Calculated properties

AlAg$_{2}$ZnBa$_{4}$ (space group Cm, No. 8) by optPBE-vdW (remark: doubtful: it includes the strain energy of another functional's geometry) => energy relative to the Pmm2 order with 50% unlike pairs 1.244 meV/atom